Crystal; Symmetry; System; experiment; Method; Result
MgMoO4; P2/c; -; MgMoO4 (C2/m): formation enthalpy = -1400.1 kJ/mol (298 K); r2SCAN+rVV10; formation energy from the elements -2.46 eV atom⁻¹
NiPtBe2; Fm-3m; -; -; DFT-PBEsol; "phonon-limited electrical resistivity at room temperature in the lowest-resistivity direction 5.85 μΩ cm; resistivity anisotropy ρ_max/ρ_min 1.00; ρ(300 K) for 8 nm × 8 nm wire 21.6 μΩ cm"
InSiHSe4; P21; element: Se; -; DFT-r2SCAN; mean screening shift of the Se 3d5/2 core level 0.69 eV
Y2PCl2; R-3m; -; -; r2SCAN+rVV10; mean atomic volume 24.7 Å^3/atom
Zr2SeBr5; Amm2; -; -; DFT-r2SCAN; ratio of the largest to the intermediate plasma frequency (r2SCAN) 10.9
Na2Cu2ZrS4; C2/m; -; -; DFT-r2SCAN; "mass density 3.91 g/cc; atomisation energy per atom 4.27 eV atom⁻¹"
LuGaTe2; Fd-3m; -; -; a learned potential, quasi-harmonic to first order, on a structure that the potential relaxed and DFT didn't; "α_L (directional avg., 300 K, ML potential) 17.3 10⁻⁶/K; average coefficient of linear thermal expansion between 300 and 1000 K from a machine-learned interatomic potential 17.6 10⁻⁶/K; mean Grüneisen constant at room temperature using a machine-learned force field 1.51; (∂P/∂T)_V at room temperature from a machine-learned interatomic potential 2.06 MPa/K; a-axis CTE at room temperature (MLIP) 17.3 10⁻⁶/K; MLIP-predicted axial thermal expansion coefficient α_b at room temperature 17.3 10⁻⁶/K"
rhombohedral PbZrO3; R3m; -; PbZrO3 (Pbam): refractive index = 2.18 (at 589 nm, middle principal value); r2SCAN, of the electrons alone, at long wavelengths; "refr. index 2.327; linear birefringence 0.053"
BaTeO3; P21/m; -; -; r2SCAN+rVV10; "pressure derivative of the average refractive index (dn/dP) 15.58 10⁻³ per GPa; highest photoelastic stress coefficient 24.38 per TPa; maximum acousto-optical figure of merit n⁶p²/(ρv³) for longitudinal sound waves 49.2 10⁻¹⁵ s³/kg; maximum n⁷p²/(ρv) for Brillouin scattering 509.6 10⁻⁹ m² s/kg"
LiAs3O4Cl2; Cc; -; -; r2SCAN+rVV10; "mass density 3.68 g/cc; energy relative to competing phases 36 meV atom⁻¹; atomisation energy per atom 3.86 eV atom⁻¹"
PdTeS; Pca21; temperature: 300; -; Boltzmann equation in PET-MAD (on a structure that the potential relaxed and DFT didn't); MLIP-BTE mean free path Λ_50 at 50% thermal conductivity accumulation at room temperature 56.1 nm
ZnAs2O3Cl2; Pnma; -; -; r2SCAN+D4; "min ω_opt(Γ) -69 cm-1; highest phonon frequency at Γ with the non-analytical term correction 870 cm-1"
La3TlN; Pm-3m; -; -; r2SCAN+rVV10; mean atomic volume 26.7 Å^3/atom
Li3IrH; P-6m2; -; -; DFT-r2SCAN; mean atomic volume 11.3 Å^3/atom
Hg3Po2Cl2; I213; -; -; r2SCAN+rVV10; formation energy from the elements -0.49 eV atom⁻¹
MgHfSi; P4/nmm; -; -; a learned potential, quasi-harmonic to first order, on a structure that the potential relaxed and DFT didn't; "α_L (directional avg., 300 K, ML potential) 10.3 10⁻⁶/K; average coefficient of linear thermal expansion between 300 and 1000 K from a machine-learned interatomic potential 11.1 10⁻⁶/K; mean Grüneisen constant at room temperature using a machine-learned force field 1.58; (∂P/∂T)_V at room temperature from a machine-learned interatomic potential 3.28 MPa/K; a-axis CTE at room temperature (MLIP) 8.0 10⁻⁶/K; MLIP-predicted axial thermal expansion coefficient α_b at room temperature 8.0 10⁻⁶/K"